First-principles data

Compound, Symmetry, Case, Method, Remark, Result
ordered SrPdMnSi₁.₅Ge₀.₅, "C2, no. 5", -, r²SCAN, -, density of states within about 0.4 eV of the Fermi level 0.414 states/eV per atom; spin polarisation near the Fermi level 21.29 %; largest spin moment on one atom 3.753 μB
PtNi2Ga3, P4/mmm, -, r2SCAN+rVV10, -, energy of formation -0.41 eV/atom
ordered NaIn₀.₅Al₀.₅SeS, "C2, no. 5", -, PBEsol, -, static permittivity 8.4
RuNi2Al3, P4/mmm, -, PET-OMAD-S (machine-learned potential), without LO-TO splitting, top optical phonon 381 cm-1
Cu1 Mo4 Nb1 Pt2, "P4̄m2, no. 115", -, PBEsol, -, bulk modulus 263 GPa
Al1 O6 Sb2 Sc1, "R3m, no. 160", -, AM05, -, mean electron mass 0.53 m_e
BaAg2Sb4, Fddd, -, PBEsol, -, energy of formation -0.16 eV/atom
Ag8 B1 C3, "Pm3̄m, no. 221", -, r2SCAN+rVV10, -, calculated band gap 0.00 eV
Cu1 Mg1 Pd1 Zr1, "F4̄3m, no. 216", -, PBEsol, -, volume 16.4 Å³/atom
LaCuZnGe2, I-4m2, -, AM05, -, density of states within about 0.2 eV of the Fermi level 0.433 states/eV per atom
VSe, P-6m2, -, PBEsol, -, "density of states within about 0.2 eV of the Fermi level 0.858 states/eV per atom; mean Fermi velocity 3.105 10⁵ m/s; Drude plasma energy (mean over directions) 4.120 eV; Drude plasma energy (in the basal plane) 3.755 eV; Drude plasma energy (along c) 4.768 eV; resistivity times mean free path, ρλ (mean over directions) 10.43 10⁻¹⁶ Ω m²"
NiAs-type MgTe, P63/mmc, +3% shear strain between [1-100] and [11-20], PBEsol, without LO-TO splitting, top optical phonon 306 cm-1